Relaxed structures from a DFT study of Rh on Al's site in Al8SbAs7 (F-43m)

They can include metastable forms and reference structures, such as a clean host or a free molecule. Learned potentials proposed many of the starting structures, and made any amorphous part.

A periodic cell (Al31As28RhSb4, charge -4, atomic moments summing to 0.9 μB), relaxed in r2SCAN:
64
Lattice="0 11.485 0 -11.485 0 0 0 0 11.485" pbc="T T T"
As -5.746 0.004 0.008
As -2.864 2.861 0.008
As -11.481 5.739 0.004
As -8.624 8.62 0.01
Sb -0.004 11.48 0.002
Al -4.289 1.44 1.432
Al -1.455 4.301 1.449
Al -10.044 7.194 1.432
Al -9.979 1.504 1.5
Al -7.225 4.259 1.489
Al -4.245 7.238 1.498
Al -7.182 10.028 1.45
Al -1.52 9.962 1.498
As -2.877 0.018 2.854
As -5.721 2.879 2.856
As -0.002 2.873 2.867
As -2.868 5.745 2.885
As -8.604 5.763 2.858
As -11.465 8.605 2.855
As -5.736 8.616 2.886
As -8.61 11.482 2.868
Al -7.237 1.514 4.235
Al -9.969 4.246 4.235
Al -1.448 1.433 4.301
Al -1.517 7.296 4.269
Al -10.048 10.034 4.302
Al -4.185 9.968 4.272
Al -4.343 4.342 4.359
Al -7.137 7.14 4.361
As -11.474 0.009 5.731
As -8.602 2.881 5.745
As -2.857 2.876 5.738
Sb -0.003 5.735 5.734
As -8.605 8.626 5.74
As -2.888 8.595 5.745
Sb -5.748 11.481 5.734
As -5.688 5.789 5.814
Al -7.14 4.342 7.141
Al -1.47 10.016 7.104
Al -10.04 1.444 7.156
Al -4.245 1.499 7.237
Al -9.985 7.238 7.237
Rh -4.266 7.227 7.185
Al -1.498 4.246 7.292
Al -7.236 9.989 7.294
As -2.903 5.734 8.547
As -8.633 0.035 8.614
As -11.448 2.853 8.614
As -5.74 2.882 8.614
As -8.598 5.745 8.613
As -5.752 8.59 8.558
As -0.023 8.611 8.597
As -2.873 11.462 8.598
Al -4.181 4.26 9.947
Al -7.224 7.305 9.95
Al -7.175 1.443 10.041
Al -1.509 1.491 9.97
Al -10.04 4.31 10.039
Al -1.479 7.109 9.997
Al -9.994 9.974 9.971
Al -4.376 10.011 10.001
Sb -5.734 5.751 11.445
As -2.881 8.604 11.446
As -8.605 2.881 11.477

A periodic cell (Al31As28RhSb4, charge -3, atomic moments summing to 0.8 μB), relaxed in r2SCAN:
64
Lattice="0 11.485 0 -11.485 0 0 0 0 11.485" pbc="T T T"
Al -4.294 1.444 1.424
Al -1.433 4.315 1.418
Al -10.039 7.188 1.424
Al -7.167 10.048 1.421
Al -9.992 1.49 1.481
Al -7.236 4.247 1.485
Al -4.254 7.227 1.475
Al -1.498 9.982 1.5
As -2.87 0.022 2.855
As -5.739 2.862 2.855
As -0.006 2.869 2.86
As -8.62 5.744 2.857
As -2.872 5.733 2.861
As -11.458 8.611 2.855
As -5.746 8.61 2.862
As -8.614 11.475 2.861
Al -7.231 1.482 4.247
Al -10.002 4.252 4.247
Al -1.529 7.295 4.238
Al -4.186 9.955 4.242
Al -1.438 1.432 4.315
Al -4.366 4.344 4.325
Al -7.133 7.115 4.33
Al -10.047 10.042 4.317
As -11.477 0.004 5.74
As -8.618 2.865 5.727
As -2.877 2.886 5.725
Sb -0.033 5.747 5.723
As -8.592 8.605 5.728
As -2.869 8.611 5.732
Sb -5.737 11.452 5.723
As -5.706 5.767 5.768
Al -10.046 1.435 7.145
Al -7.136 4.345 7.106
Rh -4.269 7.227 7.137
Al -1.471 10.014 7.116
Al -4.255 1.487 7.218
Al -9.996 7.227 7.217
Al -1.549 4.294 7.276
Al -7.185 9.935 7.281
As -8.608 0.005 8.593
As -11.474 2.876 8.592
As -5.744 2.886 8.592
As -8.594 5.741 8.592
As -2.932 5.805 8.596
As -5.678 8.56 8.611
As -0.018 8.607 8.598
As -2.876 11.467 8.6
Al -7.165 1.438 10.029
Al -1.499 1.492 9.964
Al -10.044 4.32 10.027
Al -4.204 4.272 9.952
Al -1.468 7.132 10.021
Al -7.211 7.281 9.955
Al -9.994 9.982 9.967
Al -4.352 10.024 10.027
As -5.738 0.024 11.483
As -8.615 2.87 11.459
As -2.865 2.868 11.478
As -11.462 5.747 11.479
Sb -5.751 5.731 11.459
As -8.616 8.618 11.481
As -2.867 8.617 11.471
Sb -0.004 11.481 11.471

A periodic cell (Al31As28RhSb4, charge -1, atomic moments summing to 0.7 μB), relaxed in r2SCAN with forces of up to 0.12 eV/Å left:
64
Lattice="0 11.485 0 -11.485 0 0 0 0 11.485" pbc="T T T"
Sb -5.762 5.725 0.014
As -2.867 8.628 0.003
Al -4.304 1.44 1.416
Al -1.431 4.316 1.418
Al -10.043 7.183 1.415
Al -7.173 10.046 1.417
Al -9.995 1.489 1.48
Al -7.256 4.238 1.5
Al -4.251 7.23 1.481
Al -1.474 10.002 1.482
As -2.851 0.038 2.83
As -11.455 8.621 2.848
As -11.482 2.879 2.858
As -5.746 2.862 2.861
As -8.615 5.748 2.879
As -2.866 5.739 2.858
As -5.739 8.62 2.857
As -8.611 11.479 2.858
Al -7.237 1.485 4.249
Al -1.506 7.278 4.221
Al -4.213 10.021 4.198
Al -1.423 1.439 4.299
Al -10.006 4.259 4.258
Al -4.328 4.323 4.306
Al -7.122 7.154 4.331
Al -10.038 10.048 4.308
As -11.468 0.012 5.723
As -8.607 2.882 5.735
As -2.882 2.864 5.716
Sb -0.032 5.76 5.731
As -8.596 8.599 5.731
As -2.871 8.662 5.676
Sb -5.733 11.471 5.724
As -5.668 5.762 5.794
Al -10.043 1.439 7.146
Al -7.142 4.329 7.148
Al -1.451 10.053 7.113
Al -4.255 1.485 7.225
Al -1.558 4.283 7.222
Al -9.996 7.228 7.224
Rh -4.207 7.218 7.161
Al -7.176 9.938 7.233
As -5.761 2.851 8.606
As -0.009 2.887 8.59
As -8.607 5.737 8.599
As -2.988 5.741 8.639
As -5.667 8.536 8.616
As -0.03 8.609 8.584
As -8.605 11.465 8.591
As -2.87 11.473 8.598
Al -7.187 1.415 10.04
Al -1.494 1.49 9.967
Al -4.28 4.211 10.015
Al -10.058 4.315 10.031
Al -7.219 7.232 9.979
Al -1.478 7.176 10.029
Al -10.002 9.974 9.963
Al -4.316 10.041 10.042
Sb -11.476 0.001 11.457
As -5.745 0.006 11.477
As -8.625 2.868 11.463
As -2.86 2.861 11.483
As -0.003 5.747 11.463
As -8.612 8.613 11.466

A periodic cell (Al31As28RhSb4, charge -1, atomic moments summing to 2.1 μB), relaxed in r2SCAN:
64
Lattice="0 11.485 0 -11.485 0 0 0 0 11.485" pbc="T T T"
Sb -11.484 0.001 0
As -2.863 2.868 0.004
As -8.616 8.621 0.004
Al -4.301 1.432 1.43
Al -1.428 4.314 1.427
Al -10.052 7.182 1.429
Al -7.17 10.056 1.426
Al -9.988 1.495 1.486
Al -7.23 4.254 1.486
Al -4.25 7.234 1.487
Al -1.494 9.99 1.491
As -2.869 0.006 2.866
As -5.736 2.872 2.861
As -0.002 2.869 2.866
As -8.613 5.748 2.861
As -2.866 5.739 2.866
As -11.477 8.614 2.866
As -5.746 8.618 2.866
As -8.614 11.481 2.866
Al -7.231 1.493 4.243
Al -9.991 4.252 4.243
Al -1.432 1.429 4.309
Al -4.321 4.323 4.317
Al -7.161 7.162 4.317
Al -1.503 7.251 4.256
Al -4.233 9.981 4.257
Al -10.056 10.052 4.309
As -11.48 0.005 5.739
Sb -5.742 0 5.736
As -8.612 2.872 5.735
As -2.867 2.873 5.73
Sb 0 5.742 5.736
As -5.731 5.752 5.744
As -8.611 8.616 5.73
As -2.881 8.602 5.752
Al -7.16 4.324 7.149
Al -10.049 1.435 7.161
Al -4.248 1.494 7.23
Al -1.495 4.252 7.242
Al -9.99 7.236 7.23
Rh -4.305 7.179 7.186
Al -7.232 9.988 7.242
Al -1.443 10.04 7.151
As -8.617 0.014 8.611
As -11.469 2.867 8.611
As -5.742 2.879 8.607
As -8.605 5.743 8.607
As -2.865 5.746 8.606
As -5.738 8.619 8.606
As -0.004 8.615 8.608
As -2.868 11.48 8.608
Al -7.169 1.439 10.044
Al -1.491 1.491 9.985
Al -10.044 4.316 10.043
Al -4.226 4.256 9.979
Al -1.437 7.16 10.041
Al -7.228 7.258 9.98
Al -9.993 9.993 9.985
Al -4.324 10.046 10.041
As -5.741 0.012 11.482
As -8.609 2.875 11.474
As -11.473 5.742 11.483
Sb -5.741 5.743 11.472
As -2.868 8.615 11.474

A periodic cell (Al31As28RhSb4, charge +1, atomic moments summing to 0.7 μB), relaxed in r2SCAN:
64
Lattice="0 11.485 0 -11.485 0 0 0 0 11.485" pbc="T T T"
Sb -5.744 5.739 0.002
Al -4.293 1.431 1.421
Al -1.429 4.309 1.419
Al -10.051 7.19 1.421
Al -7.174 10.054 1.419
Al -9.986 1.497 1.482
Al -7.237 4.246 1.487
Al -4.248 7.234 1.479
Al -1.482 10.001 1.476
As -8.607 -0.001 2.858
As -2.857 0.007 2.851
As -11.483 2.876 2.857
As -5.734 2.885 2.872
As -8.597 5.748 2.872
As -2.863 5.746 2.851
As -11.476 8.626 2.851
As -5.736 8.62 2.851
Al -7.232 1.496 4.237
Al -9.986 4.251 4.237
Al -1.483 7.237 4.22
Al -4.246 10.001 4.22
Al -1.42 1.427 4.288
Al -4.267 4.326 4.31
Al -7.157 7.216 4.31
Al -10.056 10.062 4.288
As -11.48 0.002 5.721
Sb -5.733 0.002 5.727
As -8.602 2.88 5.733
As -2.872 2.852 5.718
Sb -11.483 5.75 5.727
As -8.631 8.611 5.718
As -2.89 8.593 5.747
As -5.708 5.775 5.812
Al -10.049 1.433 7.144
Al -4.251 1.491 7.228
Al -7.181 4.302 7.201
Al -1.505 4.251 7.179
Al -9.992 7.231 7.227
Rh -4.29 7.193 7.18
Al -7.231 9.977 7.178
Al -1.424 10.059 7.158
As -5.755 2.849 8.606
As -0.006 2.881 8.599
As -8.633 5.728 8.606
As -2.944 5.752 8.586
As -5.731 8.539 8.586
As -0.002 8.62 8.591
As -8.601 11.476 8.599
As -2.863 11.481 8.591
Al -7.179 1.422 10.048
Al -1.492 1.492 9.975
Al -4.285 4.221 9.996
Al -10.061 4.303 10.047
Al -7.261 7.197 9.996
Al -1.435 7.212 10.033
Al -9.991 9.991 9.975
Al -4.271 10.047 10.033
Sb -11.476 0.006 11.47
As -8.612 2.87 11.47
As -2.861 2.871 11.474
As -0.009 5.742 11.464
As -8.611 8.621 11.473
As -2.866 8.616 11.475
As -5.741 11.474 11.464

A periodic cell (Al31As28RhSb4), relaxed in r2SCAN with forces of up to 0.15 eV/Å left:
64
Lattice="0 11.485 0 -11.485 0 0 0 0 11.485" pbc="T T T"
As -2.904 2.851 0.004
As -0.002 5.675 0.01
As -2.836 8.638 0
Sb -11.361 0.135 0.117
Al -4.341 1.404 1.43
Al -7.255 4.208 1.427
Al -1.449 4.243 1.449
Al -10.078 7.139 1.429
Al -7.244 10.089 1.397
Rh -9.992 1.758 1.528
Al -4.253 7.252 1.476
Al -1.464 10.04 1.51
As -8.763 0.093 2.785
As -5.76 2.866 2.847
As -8.651 5.677 2.842
As -5.812 8.607 2.846
As -2.892 5.726 2.872
As -0.014 8.596 2.864
As -2.924 11.459 2.887
As -0.124 2.704 2.987
Al -7.297 1.518 4.206
Al -10.031 4.178 4.237
Al -1.52 7.231 4.244
Al -4.305 9.949 4.238
Al -4.352 4.304 4.301
Al -7.227 7.138 4.279
Al -10.104 10.076 4.288
Al -1.564 1.37 4.417
As -5.774 5.745 5.725
Sb -0.022 5.736 5.733
As -8.642 8.613 5.692
As -2.903 8.601 5.749
Sb -5.784 11.48 5.707
As -8.634 2.859 5.761
As -2.934 2.886 5.768
As -0.049 11.452 5.772
Al -10.079 1.405 7.169
Al -4.269 1.484 7.235
Al -7.19 4.311 7.162
Al -1.516 4.25 7.238
Al -10 7.246 7.227
Al -4.334 7.156 7.17
Al -7.252 9.961 7.2
Al -1.454 10.014 7.201
As -5.73 2.883 8.573
As -0.005 2.87 8.591
As -8.624 5.741 8.596
As -2.878 5.754 8.62
As -5.745 8.61 8.601
As -8.607 11.469 8.576
As -2.867 11.469 8.635
As -0.012 8.616 8.659
Al -7.122 1.414 9.961
Al -1.475 1.518 10.01
Al -4.256 4.245 9.983
Al -10.03 4.269 10.036
Al -7.243 7.228 9.976
Al -9.97 10.03 10.018
Al -1.43 7.142 10.084
Al -4.315 10.034 10.06
As -8.539 2.79 11.359
Sb -5.739 5.75 11.47
As -8.634 8.588 11.483
As -5.759 11.471 11.462

A periodic cell (Al63As56RhSb8, charge -2, atomic moments summing to 1.3 μB), relaxed in r2SCAN:
128
Lattice="-11.485 0 11.485 0 11.485 11.485 -11.485 11.485 0" pbc="T T T"
As -5.733 2.869 2.87
As -8.614 5.75 2.871
As -5.737 8.606 2.869
As -14.341 11.486 2.869
As -8.642 11.358 2.957
Al -4.297 4.317 4.308
Al -7.167 7.182 4.311
Al -10.045 10.004 4.349
Al -12.867 12.954 4.261
As -8.612 2.872 5.744
As -2.855 2.871 5.726
As -5.732 5.744 5.734
As -11.495 11.475 5.739
As -8.632 14.348 5.736
As -8.601 8.589 5.766
As -2.869 8.621 5.753
Al -7.165 4.321 7.168
Al -9.986 7.244 7.236
Al -4.308 7.18 7.174
Al -7.221 9.996 7.232
Al -12.926 10.063 7.173
Al -10.061 12.909 7.161
Al -15.723 12.991 7.222
Al -12.98 15.745 7.231
As -5.732 2.875 8.598
As -8.6 5.771 8.579
As -2.866 5.758 8.617
As -11.501 8.615 8.613
As -5.72 8.625 8.62
As -14.373 11.478 8.622
As -8.615 11.486 8.613
As -11.486 14.352 8.612
As -5.749 14.351 8.614
As -8.619 17.215 8.614
Al -10.057 4.359 9.991
Al -7.218 7.232 9.987
Al -9.989 9.984 9.988
Al -18.703 12.968 10.05
Al -12.989 12.981 9.991
Al -15.743 15.749 9.99
Al -12.929 7.173 10.058
Al -15.835 10.071 10.069
Al -4.289 10.062 10.057
Al -7.173 12.91 10.053
Al -10.063 15.795 10.053
Al -12.912 18.675 10.056
As -8.668 2.957 11.352
As -14.34 2.865 11.489
Sb -17.224 5.744 11.485
As -11.499 5.742 11.471
As -14.375 8.62 11.478
As -8.614 8.604 11.487
As -17.281 11.495 11.488
Sb -11.491 11.478 11.484
As -5.74 11.485 11.491
As -14.372 14.351 11.488
As -8.613 14.356 11.482
Sb -17.232 17.223 11.514
As -11.487 17.226 11.49
As -14.319 20.131 11.491
As -8.626 20.103 11.487
Sb -22.79 11.649 11.645
Al -12.871 4.269 12.949
Al -10.059 7.154 12.908
Al -7.175 10.047 12.911
Al -15.832 12.914 12.91
Al -4.288 12.917 12.917
Al -18.803 15.68 12.932
Al -12.926 15.791 12.91
Al -10.058 18.675 12.92
Al -12.897 21.551 12.943
Al -15.726 7.229 12.997
Al -12.992 9.986 12.984
Al -18.704 10.058 12.961
Al -9.993 12.977 12.977
Al -7.233 15.736 12.983
Al -15.716 18.741 12.963
Rh -21.145 13.05 13.053
As -8.627 5.73 14.348
As -22.907 14.277 14.261
As -17.272 14.339 14.335
As -14.372 17.207 14.35
As -14.343 5.73 14.353
As -11.487 8.604 14.352
As -5.749 8.609 14.354
As -14.374 11.488 14.351
As -8.614 11.478 14.355
As -11.491 14.355 14.355
As -11.495 20.092 14.361
Al -12.985 7.228 15.743
Al -15.75 9.994 15.746
Al -18.797 12.937 15.687
Al -7.231 12.98 15.733
Al -21.516 15.674 15.672
Al -9.991 15.738 15.735
Al -12.993 18.713 15.719
Al -15.725 21.478 15.72
Al -10.062 10.047 15.791
Al -12.927 12.911 15.789
Al -15.833 15.768 15.767
Al -18.677 18.641 15.777
As -8.617 8.608 17.216
Sb -17.234 11.517 17.225
As -11.487 11.486 17.222
As -14.374 14.35 17.208
Sb -22.953 17.214 17.215
As -17.243 17.212 17.218
Sb -11.494 17.23 17.227
As -14.365 20.089 17.234
Sb -17.224 22.962 17.227
Al -18.679 15.775 18.647
Al -12.916 10.057 18.67
Al -10.056 12.921 18.666
Al -15.718 12.961 18.739
Al -12.991 15.719 18.71
Al -15.81 18.649 18.655
Al -21.487 18.726 18.726
Al -18.738 21.479 18.724
As -11.483 8.631 20.114
As -14.323 11.489 20.126
As -8.624 11.486 20.099
As -11.495 14.357 20.087
As -14.366 17.223 20.095
As -17.236 20.094 20.099
Al -12.899 12.937 21.545
Al -15.728 15.716 21.487
Al -18.739 18.724 21.485
Al -21.52 21.538 21.534

A periodic cell (Al63As56RhSb8), relaxed in r2SCAN:
128
Lattice="-11.485 0 11.485 0 11.485 11.485 -11.485 11.485 0" pbc="T T T"
Sb -5.744 5.74 0.006
As -8.624 8.604 0.021
As -5.724 2.872 2.874
As -8.609 5.743 2.879
As -5.747 8.613 2.877
As -14.346 11.49 2.881
As -8.737 11.366 2.998
Al -4.28 4.303 4.305
Al -7.161 7.163 4.318
Al -12.85 12.89 4.278
Al -10.08 9.948 4.422
Sb -5.741 0.003 5.74
As -8.607 2.879 5.737
As -5.711 5.738 5.734
As -14.316 14.338 5.711
As -8.581 8.572 5.786
As -11.496 11.46 5.776
Sb -5.739 11.481 5.751
As -8.619 14.341 5.767
Al -7.16 4.32 7.156
Al -10.006 7.247 7.236
Al -4.293 7.178 7.175
Al -12.944 10.052 7.198
Al -10.063 12.904 7.19
Al -15.724 12.985 7.225
Al -12.97 15.724 7.231
Al -7.224 9.986 7.26
As -5.748 2.878 8.606
As -8.583 5.793 8.559
As -11.504 8.617 8.62
As -5.702 8.624 8.626
As -14.385 11.481 8.63
As -8.612 11.486 8.625
As -11.489 14.348 8.625
As -5.746 14.352 8.622
As -14.336 17.237 8.612
As -8.62 17.217 8.622
Al -10.079 4.424 9.931
Al -7.223 7.253 9.986
Al -9.997 9.99 9.994
Al -18.714 12.958 10.047
Al -12.997 12.976 10.001
Al -15.731 15.739 9.981
Al -12.945 7.194 10.053
Al -15.847 10.073 10.07
Al -4.275 10.063 10.065
Al -7.172 12.913 10.063
Al -10.062 15.791 10.061
Al -12.905 18.672 10.06
As -8.748 2.995 11.357
As -14.349 2.873 11.489
Sb -5.739 5.746 11.482
As -11.492 5.769 11.454
As -14.386 8.631 11.478
As -8.608 8.621 11.486
As -17.3 11.504 11.495
Sb -11.492 11.485 11.486
As -5.727 11.486 11.486
As -14.376 14.356 11.494
As -8.614 14.355 11.484
As -11.492 17.224 11.491
As -14.299 20.141 11.501
Sb -22.813 11.651 11.639
Al -12.852 4.275 12.886
Al -10.061 7.184 12.9
Al -7.169 10.059 12.914
Al -15.836 12.918 12.91
Al -4.297 12.916 12.92
Al -18.782 15.728 12.939
Al -12.93 15.792 12.918
Al -10.062 18.648 12.932
Al -15.725 7.227 12.984
Al -12.997 9.997 12.975
Al -18.714 10.059 12.957
Rh -21.152 13.009 13.001
Al -9.996 12.979 12.979
Al -7.234 15.728 12.985
Al -15.718 18.74 12.974
Al -12.9 21.525 13.015
As -22.843 14.231 14.228
As -14.318 5.71 14.339
As -8.622 5.759 14.341
As -11.486 8.621 14.345
As -14.378 11.498 14.347
As -17.294 14.338 14.335
As -5.747 8.615 14.353
As -8.612 11.483 14.353
As -11.495 14.359 14.355
As -14.383 17.207 14.355
As -11.488 20.068 14.387
Al -12.967 7.228 15.724
Al -15.728 9.986 15.738
Al -18.778 12.941 15.732
Al -7.231 12.981 15.728
Al -21.438 15.68 15.685
Al -9.998 15.737 15.734
Al -13.011 18.702 15.739
Al -15.733 21.473 15.734
Al -10.06 10.059 15.786
Al -12.931 12.919 15.785
Al -15.849 15.778 15.773
Al -18.666 18.658 15.787
As -14.334 8.613 17.234
As -8.62 8.617 17.213
As -11.492 11.493 17.216
As -14.384 14.358 17.199
Sb -22.952 17.194 17.198
As -17.246 17.224 17.225
Sb -11.495 17.231 17.227
As -14.371 20.094 17.242
Al -10.06 12.933 18.639
Al -12.902 10.063 18.667
Al -15.715 12.98 18.739
Al -13.014 15.74 18.694
Al -18.664 15.789 18.665
Al -21.47 18.722 18.721
Al -15.818 18.659 18.66
Al -18.731 21.48 18.714
As -14.302 11.5 20.137
As -8.62 11.508 20.078
As -11.488 14.389 20.056
As -14.371 17.24 20.093
As -22.955 20.131 20.129
As -17.244 20.103 20.101
Al -12.902 13.017 21.514
Al -15.732 15.734 21.477
Al -18.731 18.72 21.485
Al -21.444 21.528 21.519

A periodic cell (Al63As56RhSb8, charge +2), relaxed in r2SCAN:
128
Lattice="-11.485 0 11.485 0 11.485 11.485 -11.485 11.485 0" pbc="T T T"
As -2.884 2.875 0.013
Sb -5.742 5.739 0.002
As -2.884 0.014 2.873
As -5.742 2.873 2.871
As -2.878 5.743 2.883
As -5.751 8.616 2.879
Al -4.323 4.308 4.31
Al -7.181 7.166 4.305
Al -10.097 10.029 4.332
Al -12.941 12.881 4.334
Sb -5.742 0.005 5.738
As -8.613 2.872 5.741
As -2.872 2.882 5.738
Sb -11.481 5.74 5.739
As -5.742 5.749 5.744
Sb -0.015 5.74 5.74
As -14.356 8.613 5.75
As -8.605 8.616 5.733
Sb -5.747 11.472 5.736
As -2.869 8.619 5.754
As -11.486 11.488 5.753
As -8.615 14.36 5.765
Al -7.176 4.308 7.162
Al -10.006 7.242 7.236
Al -4.31 7.176 7.175
Al -12.921 10.047 7.18
Al -7.247 9.992 7.25
Al -10.055 12.916 7.191
Al -15.729 12.965 7.24
Al -12.978 15.725 7.251
As -8.608 0.012 8.599
As -11.471 2.874 8.598
As -5.747 2.882 8.614
As -8.601 5.742 8.608
As -14.355 5.751 8.612
As -2.867 5.757 8.617
As -17.217 8.613 8.61
As -11.491 8.618 8.615
As -5.729 8.618 8.615
As -0.01 8.635 8.636
As -14.351 11.479 8.615
As -8.616 11.493 8.621
As -2.851 11.472 8.633
As -11.478 14.356 8.62
As -5.746 14.356 8.614
As -8.614 17.224 8.61
Al -10.09 4.34 10.024
Al -12.921 7.182 10.045
Al -7.243 7.251 9.994
Al -15.785 10.046 10.044
Al -9.993 9.994 9.993
Al -18.636 12.88 10.029
Al -12.974 12.976 9.993
Al -15.718 15.725 9.993
Al -4.318 10.063 10.066
Al -7.177 12.923 10.054
Al -10.046 15.792 10.053
Al -12.905 18.652 10.066
Sb -5.746 5.736 11.47
As -11.484 5.755 11.484
As -14.351 8.617 11.476
As -8.616 8.62 11.492
As -2.847 8.636 11.476
As -17.214 11.486 11.48
Sb -11.48 11.489 11.485
As -5.752 11.49 11.488
As -20.122 14.339 11.5
As -14.348 14.354 11.49
As -8.614 14.356 11.479
As -11.48 17.216 11.485
As -8.609 20.081 11.492
Sb -22.875 11.581 11.577
Al -12.944 4.342 12.879
Al -10.055 7.19 12.915
Al -18.635 10.03 12.871
Al -7.178 10.057 12.919
Al -15.777 12.914 12.912
Al -4.332 12.92 12.916
Al -12.913 15.792 12.919
Al -10.051 18.636 12.914
Al -15.732 7.244 12.961
Al -12.974 9.994 12.973
Rh -21.426 13.031 13.032
Al -9.989 12.981 12.978
Al -18.717 15.738 13.023
Al -7.24 15.729 12.975
Al -15.728 18.727 12.988
Al -12.98 21.473 13.035
As -20.119 11.502 14.335
As -22.956 14.341 14.335
As -8.61 5.768 14.357
As -11.477 8.621 14.353
As -5.746 8.616 14.352
As -14.347 11.492 14.352
As -8.613 11.483 14.354
As -17.2 14.361 14.352
As -11.488 14.356 14.353
As -14.355 17.223 14.352
As -8.614 17.226 14.354
As -11.474 20.081 14.356
Al -12.976 7.252 15.725
Al -15.719 9.993 15.721
Al -18.717 13.032 15.733
Al -7.24 12.979 15.728
Al -21.429 15.74 15.737
Al -9.992 15.729 15.727
Al -12.992 18.712 15.743
Al -15.739 21.464 15.741
Al -10.048 10.058 15.789
Al -12.912 12.922 15.789
Al -15.786 15.806 15.804
Al -18.647 18.669 15.803
As -8.614 8.616 17.22
As -11.48 11.49 17.216
As -14.353 14.356 17.22
As -17.227 17.227 17.227
Al -12.903 10.064 18.65
Al -10.05 12.919 18.637
Al -15.725 12.993 18.726
Al -12.99 15.742 18.714
Al -18.649 15.803 18.665
Al -21.462 18.729 18.725
Al -15.795 18.657 18.655
Al -18.71 21.463 18.711
Al -12.982 13.035 21.471
Al -15.737 15.741 21.461
Al -18.708 18.712 21.459
Al -21.418 21.471 21.471

A periodic cell (Al63As56RhSb8, charge -2, atomic moments summing to 1.2 μB), relaxed in r2SCAN:
128
Lattice="-11.485 0 11.485 0 11.485 11.485 -11.485 11.485 0" pbc="T T T"
As -5.728 2.871 2.871
As -8.613 5.751 2.873
As -5.741 8.605 2.866
As -14.338 11.487 2.872
As -8.658 11.355 2.957
Al -4.29 4.313 4.312
Al -7.164 7.177 4.317
Al -12.866 12.955 4.261
Al -10.05 9.999 4.357
As -8.612 2.873 5.747
As -5.728 5.742 5.741
Sb -17.221 11.483 5.746
As -11.497 11.478 5.737
As -14.34 14.348 5.727
As -8.632 14.347 5.733
As -8.602 8.585 5.77
Al -7.165 4.318 7.173
Al -9.989 7.24 7.237
Al -4.301 7.181 7.178
Al -7.224 9.994 7.233
Al -12.924 10.06 7.169
Al -10.061 12.909 7.158
Al -15.725 12.998 7.228
Al -12.98 15.739 7.226
As -5.742 2.87 8.601
As -8.602 5.771 8.58
As -11.504 8.611 8.61
As -5.727 8.62 8.621
As -14.375 11.474 8.612
As -8.618 11.487 8.612
As -11.488 14.35 8.612
As -5.748 14.355 8.61
As -14.352 17.233 8.619
As -8.614 17.218 8.609
Al -10.049 4.357 9.994
Al -7.223 7.23 9.992
Al -9.995 9.983 9.985
Al -7.171 12.911 10.049
Al -12.996 12.977 9.986
Al -15.75 15.742 9.99
Al -10.061 15.796 10.047
Al -12.925 7.173 10.06
Al -15.834 10.071 10.066
Al -4.286 10.053 10.053
Al -18.708 12.966 10.055
Al -12.918 18.677 10.051
As -8.661 2.958 11.356
As -14.341 2.87 11.488
Sb -17.221 5.744 11.482
As -11.498 5.737 11.472
As -14.377 8.618 11.473
As -8.615 8.611 11.487
As -17.282 11.493 11.487
Sb -11.492 11.484 11.483
As -5.733 11.484 11.483
As -14.37 14.353 11.489
As -8.615 14.356 11.479
Sb -17.233 17.223 11.513
As -11.492 17.228 11.483
As -14.319 20.133 11.493
As -8.623 20.101 11.489
Sb -22.786 11.648 11.649
Al -10.061 7.157 12.905
Al -7.167 10.047 12.912
Al -15.833 12.913 12.909
Al -4.285 12.915 12.918
Al -18.804 15.682 12.935
Al -12.932 15.797 12.913
Al -10.06 18.671 12.92
Al -12.894 21.549 12.945
Al -12.866 4.261 12.951
Al -15.725 7.229 12.994
Al -12.994 9.985 12.977
Al -18.706 10.061 12.962
Al -9.993 12.977 12.98
Rh -21.149 13.051 13.049
Al -7.232 15.735 12.982
Al -15.718 18.737 12.96
As -14.341 5.727 14.345
As -8.632 5.734 14.346
As -11.487 8.609 14.35
As -14.372 11.49 14.349
As -22.905 14.264 14.261
As -17.273 14.339 14.337
As -8.612 11.475 14.356
As -11.497 14.357 14.355
As -14.376 17.215 14.358
As -17.23 20.091 14.356
As -11.493 20.092 14.365
Al -12.979 7.223 15.739
Al -15.751 9.994 15.741
Al -18.803 12.937 15.68
Al -7.23 12.98 15.734
Al -21.513 15.666 15.664
Al -9.992 15.737 15.736
Al -12.991 18.714 15.724
Al -15.727 21.481 15.72
Al -10.061 10.047 15.796
Al -12.93 12.912 15.793
Al -15.837 15.77 15.767
Al -18.677 18.639 15.775
As -14.352 8.62 17.229
As -8.614 8.606 17.217
Sb -17.232 11.519 17.228
As -11.491 11.484 17.228
As -14.377 14.356 17.209
Sb -22.943 17.213 17.215
As -17.24 17.219 17.22
Sb -11.495 17.229 17.231
As -14.366 20.094 17.231
Al -18.678 15.775 18.642
Al -12.919 10.052 18.674
Al -10.058 12.922 18.669
Al -15.713 12.965 18.742
Al -12.996 15.723 18.711
Al -21.487 18.728 18.728
Al -15.809 18.655 18.655
Al -18.737 21.481 18.722
As -14.316 11.494 20.136
As -8.621 11.489 20.097
As -11.495 14.367 20.086
As -14.365 17.232 20.095
As -22.964 20.121 20.119
As -17.236 20.097 20.097
Al -12.892 12.949 21.549
Al -15.726 15.719 21.481
Al -18.737 18.724 21.484
Al -21.512 21.54 21.536
